transition-state theory on r2SCAN+rVV10 gives one Kr atom in amorphous SnO2 (at one cell's bottleneck, in a ring of 5 Sn and 5 O atoms, centred 1.64 Å from the nearest atom of the undisturbed glass, closest contact Kr to O 2.59 Å) (remark: not checked against measurements; a learned potential made the glass; bonds of the glass change; uncertain by an order of magnitude or more; a real film may be far more permeable) a log10 of the permeability in mol/(m s Pa) (that cell's, dilute gas, 25 °C) of -94.3, a log10 of the permeability in mol/(m s Pa) (that cell's, dilute gas, 200 °C) of -64.8 and a log10 of the permeability in mol/(m s Pa) (that cell's, dilute gas, 400 °C) of -49.9.
DFT (r2SCAN) gives the 12 Ga atoms in amorphous Ga-Zn oxide (Ga:Zn = 1:5) (defect-free, quenched sample 4) (remark: not checked against measurements; a learned potential made the glass) a mean initial-state Ga 1s binding-energy shift (of the 12 bonded to 4 O, relative to the mean of all) of 0.00 eV.
DFT (r2SCAN) gives a freestanding 0.8 nm thick membrane with (110) surface orientation, made of TiSi2 [Cmcm, No. 63] (14 atomic layers, both faces Si-terminated and cut 0.40 Å above the next Si layer, 300 K, current along [001], by projection on atomic spheres) a share of the ballistic conductance (layer 1 from the top, Si) of 5.3 %, a share of the ballistic conductance (layer 2 from the top, Si) of 3.7 %, a share of the ballistic conductance (layer 3 from the top, Si) of 4.7 %, a share of the ballistic conductance (layer 4 from the top, Ti) of 20.1 %, a share of the ballistic conductance (layer 5 from the top, Ti) of 13.8 % and a share of the ballistic conductance (layer 6 from the top, Si) of 1.5 %.
rev-vdW-DF2 gives MoCpN adsorbed on Mo(110) precovered with 10.7 O per nm² (1.12 nm² cell) (remark: the layer has a lower arrangement that the search missed) a shortest bond from adsorbate Mo to surface Mo of 2.65 Å, a shortest bond from adsorbate N to surface Mo of 2.01 Å, a longest Mo-C bond length within the adsorbate of 2.38 Å, a longest C-C bond length within the adsorbate of 1.43 Å and a Mo-N bond length within the adsorbate of 1.95 Å.
rev-vdW-DF2 predicts that CH3C(O)2CHC(CH3)O adsorbed on Ir(100) has a shortest bond from adsorbate C to surface Ir of 2.12 Å, a shortest bond from adsorbate O to surface Ir of 1.98 Å, a longest C-C bond length within the adsorbate of 1.55 Å and a longest C-O bond length within the adsorbate of 1.51 Å.
PBEsol with a finer k-mesh on r2SCAN+rVV10 geometries predicts that a wurtzite AlN(0001) thin-film capacitor with its top and bottom Pt(111) electrodes shorted together (8 cation planes thick, fcc Pt strained to fit the film, abrupt single-domain model, with 1/3 N removed and 1/3 O added for each outermost cation at its top interface, polarized toward the top interface) (remark: the same calculation in HSE06 missed its lab check; an electrode reconstructed) has an electron barrier (interface that the polarization points away from) of 2.97 eV, an electron barrier (interface that the polarization points toward) of 2.22 eV, a hole barrier (interface that the polarization points away from) of 1.23 eV and a hole barrier (interface that the polarization points toward) of 1.97 eV.
r2SCAN-D4/SMD//B3LYP-D4 gives HF-induced Si–O bond scission in Si(CH3)(OH)2–OSiH3 (low-k OSG cluster model) in water (6 further explicit waters, etchant at 1 mol/L, associative path) (remark: this method missed its lab check; the change with temperature is unreliable) a log10 of the Eyring rate per bond in s⁻¹ (80 °C, 1 mol/L of etchant) of 3.1.
DFT (r2SCAN) predicts that a Zn atom (bonded to 4 O; 3.20 Å from the defect) at an O vacancy (charge +2; the missing O was bonded to 1 Ga and 3 Zn; nearest metals Zn at 2.2 Å, Zn at 2.3 Å, Zn at 2.3 Å, Ga at 2.7 Å and Zn at 3.2 Å) in amorphous multicomponent oxide with In, Ga and Zn cations in a mole ratio of 1:1:2 (remark: such values missed their lab check; a learned potential made the glass) has a quadrupole coupling C_Q of ⁶⁷Zn of -26.2 MHz and a field-gradient asymmetry η of 0.45.
r2SCAN on HSE06 geometries gives the (Zn_Ga–F_N) defect complex in GaN (charge 0, spin 1/2, about C1 symmetry, nucleus: N with 4 Ga at 1.93 to 1.95 Å, 1.95 Å from the atom with the most spin) (remark: this charge is never the stable one) a quadrupole coupling eQVzz/h of ¹⁴N of 0.14 MHz and a net spin on the atom (in its Voronoi cell) of 0.077 electrons.
r2SCAN+rVV10 gives the band of the antisymmetric C-H stretch of CH3 bonded to Ga (4 modes per cell) at the reacting site before the step O-GaMe2* + H2O → O-GaMe(OH)* + CH4 (earlier: GaMe3 binds at O-H and loses Me as CH4) on amorphous InGaZnO4 with 6.9 OH per nm² (1.2 nm² cell) (remark: such values missed their lab check in r2SCAN+rVV10; one small patch, and a learned potential made the glass) a harmonic wavenumber (intensity-weighted mean) of 3102 cm-1, an anharmonic wavenumber (Morse estimate) of 2973 cm-1 and a harmonic wavenumber with D in place of H of 2294 cm-1.
DD-PBE0 predicts that F_O in amorphous In-Ga-Zn-O (In:Ga:Zn = 1:4:1) (mean over sites, Fermi level at the conduction band minimum, against ½F2 and ½O2) (remark: a learned potential made the glass; not checked against measurements; some of its traps are shallow in r2SCAN, and may ionise in a larger cell) has a formation energy (charge -1) of 0.05 eV.
r2SCAN+rVV10 predicts that a single Si atom on free-standing monolayer 1H-WSe2 with two Se vacancies, one per face, as close together as possible (at the transition state for passing through) (remark: bonds of the sheet break open) has a harmonic wavenumber of the guest with the sheet held still (highest mode) of 477 cm-1, a harmonic wavenumber of the guest with the sheet held still (2nd highest mode) of 473 cm-1 and a harmonic wavenumber of the guest with the sheet held still (3rd highest mode, negative if imaginary) of -267 cm-1.
harmonic transition-state theory on optB88-vdW//rev-vdW-DF2 predicts that the reaction SiH3CH3* → CH3* + SiH3* on Ru/Si-terminated CsCl-type RuSi(110) precovered with 7.2 Cl per nm² (0.97 nm² cell) (remark: the same calculation in rev-vdW-DF2 missed its lab check on clean surfaces' barriers; the layer rearranges into a higher form than its reference, and a lower one may exist; the barrier may be too high, as the path starts above the reactants' lowest state; the surface itself rearranges) has a log10 of the forward rate constant in s⁻¹ (200 °C) of -3.4, a log10 of the forward rate constant in s⁻¹ (300 °C) of -0.7 and a log10 of the forward rate constant in s⁻¹ (400 °C) of 1.3.
DFT (LDA) predicts that P42/nmc tetragonal HfO2 containing 6.25% calcium and 12.5% niobium on the metal sites (stress-free, one quasi-random Hf26Nb4Ca2O64 cell) (remark: the same calculation in r2SCAN+rVV10 missed its lab check; the tetragonal cell is distorted, and is tetragonal only on average) has an energy relative to the polar Pca21 phase of 37.4 meV per formula unit.
hybrid DFT (HSE06) gives the (V_Mg–Na_Mg) defect complex in MgO (charge 0, spin 3/2, about Cs symmetry, nucleus: Na with 6 O at 2.21 to 2.25 Å, part of the defect, 2.25 Å from the atom with the most spin) a quadrupole coupling eQVzz/h of ²³Na of -2.20 MHz, a field-gradient asymmetry η of 0.46, a net spin on the atom (in its Voronoi cell) of -0.001 electrons, a net s spin on the atom (in its PAW sphere) of -0.001 electrons and a net p spin on the atom (in its PAW sphere) of -0.001 electrons.
r2SCAN ΔSCF on r2SCAN+rVV10 geometries predicts that a C atom (in a molecule with no bond to the surface; bonded to 3 H and Hf) of intact adsorbed Hf(MeCp)2Me(OMe) on hydroxylated α-Al2O3(0001), with 15.3 bridging OH per nm² (coverage 0.73 per nm²) (remark: its lab check passed, but had no case like this) has a core-level C 1s binding energy (from the vacuum level of the adsorbate-free surface, calibrated to one measured line) of 287.63 eV.